We ran PBEsol on antipolar orthorhombic (Pbca) HfO2 with Y on 6.25% of the cation sites, Ce on 3.12% of the cation sites and compensating vacancies on 1.56% of the O sites (stress-free, one quasi-random Hf29Y2CeO63 cell) (remark: not checked against measurements) and found that its relative energy with respect to the ferroelectric Pca2_1 phase is -8.3 meV per formula unit. When HfO₂:Sn (12.5 cat%) in the monoclinic P21/c phase (stress-free, one quasi-random Hf28Sn4O64 cell) is calculated with PBEsol (remark: not checked against measurements), the relative energy with respect to the ferroelectric Pca2_1 phase is -49.5 meV per formula unit. We ran r2SCAN on Hf₀.₂₅Zr₀.₇₅O₂:Ce (3.12 cat%) in the monoclinic P21/c phase (stress-free, one quasi-random Zr24Hf7CeO64 cell) (remark: not checked against measurements) and found that its relative energy with respect to the ferroelectric Pca2_1 phase is -46.3 meV per formula unit. We ran PBEsol on m-ZrO₂ (space group P21/c) with substitutional Y at 3.12% of cation sites and F at 1.56% of anion sites (stress-free, one quasi-random Zr31YO63F cell) (remark: not checked against measurements) and found that its relative energy with respect to the ferroelectric Pca2_1 phase is -49.4 meV per formula unit. When ZrO₂ in the antipolar Pbca structure, dual-substituted on the cation sublattice with 12.5% Y and 6.25% Mo (stress-free, one quasi-random Zr26Y4Mo2O64 cell) is calculated with r2SCAN (remark: not checked against measurements), the relative energy with respect to the ferroelectric Pca2_1 phase is 1.9 meV per formula unit. We ran r2SCAN+rVV10 on tetragonal (P42/nmc) HfO2 with Ni on 9.38% of the cation sites and compensating vacancies on 4.69% of the O sites (stress-free, one quasi-random Hf29Ni3O61 cell) (remark: this method missed its lab check; the tetragonal cell is distorted, and is tetragonal only on average) and found that its relative energy with respect to the ferroelectric Pca2_1 phase is -17.5 meV per formula unit. We ran r2SCAN+rVV10 on antipolar orthorhombic HfO₂ (space group Pbca) in which cerium substitutes for 12.5% of the cations by filling consecutive cation layers one at a time (layers normal to b of the polar phase) (stress-free, Hf28Ce4O64 cell) (remark: not checked against measurements) and found that its relative energy with respect to the ferroelectric Pca2_1 phase is -12.0 meV per formula unit. We ran PBEsol on HfO₂:Sn (25 cat%) in the monoclinic P21/c phase (stress-free, one quasi-random Hf24Sn8O64 cell) (remark: not checked against measurements) and found that its relative energy with respect to the ferroelectric Pca2_1 phase is -44.6 meV per formula unit. When the tetragonal polymorph of HfO₂ (P42/nmc) with silicon replacing 3.12% of the host cations (stress-free, one quasi-random Hf31SiO64 cell) is calculated with r2SCAN+rVV10 (remark: this method missed its lab check), the relative energy with respect to the ferroelectric Pca2_1 phase is 28.1 meV per formula unit. We ran r2SCAN+rVV10 on antipolar orthorhombic (Pbca) HfO2 with La on 12.5% of the cation sites and F on 6.25% of the anion sites (stress-free, one quasi-random Hf28La4O60F4 cell) (remark: not checked against measurements) and found that its relative energy with respect to the ferroelectric Pca2_1 phase is -7.8 meV per formula unit. When (Gd,Ta)-codoped HfO₂ in the non-polar Pbcn phase, with Gd on 3.12% and Ta on 3.12% of cation sites (stress-free, one quasi-random Hf30GdTaO64 cell) is calculated with LDA (remark: not checked against measurements), the relative energy with respect to the ferroelectric Pca2_1 phase is 118.7 meV per formula unit. We ran r2SCAN+rVV10 on P42/nmc tetragonal ZrO₂, Be on 3.12% of cation sites, compensating O vacancies on 1.56% of O sites (stress-free, one quasi-random Zr31BeO63 cell) (remark: this method missed its lab check) and found that its relative energy with respect to the ferroelectric Pca2_1 phase is -4.7 meV per formula unit. When tetragonal (P42/nmc) ZrO2 with Ca on 3.12% of the cation sites, compensating vacancies on 1.56% of the O sites and uncompensated vacancies on 1.56% of the O sites (stress-free, one quasi-random Zr31CaO62 cell) is calculated with HSE06 on r2SCAN+rVV10 geometries (remark: the same calculation in r2SCAN+rVV10 missed its lab check), the relative energy with respect to the ferroelectric Pca2_1 phase is 16.4 meV per formula unit. When monoclinic Hf₀.₅Zr₀.₅O₂, space group P21/c, with La on 6.25% and Ta on 6.25% of cation sites (stress-free, one quasi-random Hf14Zr14La2Ta2O64 cell) is calculated with PBEsol (remark: not checked against measurements), the relative energy with respect to the ferroelectric Pca2_1 phase is -37.5 meV per formula unit. When ZrO₂ in the monoclinic P21/c phase with cation-site fractions of 3.12% La and 3.12% Y and a compensating O-site vacancy fraction of 1.56% (stress-free, one quasi-random Zr30LaYO63 cell) is calculated with LDA (remark: not checked against measurements), the relative energy with respect to the ferroelectric Pca2_1 phase is -20.6 meV per formula unit. We ran r2SCAN+rVV10 on antipolar orthorhombic (Pbca) Hf0.5Zr0.5O2 with Sm on 12.5% of the cation sites and compensating vacancies on 3.12% of the O sites (stress-free, one quasi-random Hf14Zr14Sm4O62 cell) (remark: not checked against measurements; the polar phase is strongly distorted) and found that its relative energy with respect to the ferroelectric Pca2_1 phase is -1.3 meV per formula unit.